Computed values

BEEF-vdW gives Cu2Ta2C [R-3m] a DOS within ~0.2 eV of EF of 0.355 states/eV per atom.

HSE06+D3 gives ordered In0.875Ga0.125Se0.5S0.5 [P3m1] (uniaxial strain ∥ [0001]: -0.75%) a cell parameter a of 3.914 Å, a c lattice constant of 33.48 Å, a ρ of 4.926 g cm⁻³, a mean nearest-neighbour distance of 2.557 Å, a distance from indium to the closest atom in its first coordination shell of 2.524 Å and a maximum first-shell bond length around indium of 2.793 Å.

PET-OMat-S (machine-learned potential) predicts that TlCu2BSe4 [Ama2] has an arithmetic mean of the Voigt and Reuss shear moduli of 23.20 GPa, a modulus of elasticity (Hill average) of 61.61 GPa, a νH of 0.328, a longitudinal wave velocity of the polycrystalline aggregate of 3.790 km/s, an aggregate shear-wave velocity VS of 1.918 km/s and a ΘD (elastic) of 229.7 K.

r²SCAN+D3(BJ)-ATM predicts that C6HF5O [Cc] (uniaxial strain ∥ [100]: -3%, transverse dimensions constant) has a calculated Eg (direct) of 3.318 eV.

r2SCAN meta-GGA gives Zn5Au [Cmmm] a ρ of 9.887 g cm⁻³, a mean nearest-neighbour distance of 2.696 Å, a cell parameter a of 3.865 Å, a b of 11.84 Å, a c lattice constant of 3.845 Å and a mean distance between the gold site and the 12 closest atoms of 2.768 Å.

GAM gives InLiGeS4 [I-4] a C33 of 43.30 GPa, a C44 of 22.78 GPa, a νH of 0.271, a longitudinal wave velocity of the polycrystalline aggregate of 3.921 km/s, an aggregate shear-wave velocity VS of 2.199 km/s and a ΘD (elastic) of 249.0 K.

TPSS gives Ge2H6O2S [Cmcm] (uniaxial strain ∥ [010]: -2.25%) a calculated band gap of 3.29 eV.

DFT (PBEsol) gives Ga2AlBN4 [Pm] a mh* (harmonic average over directions) of 0.618 m_e.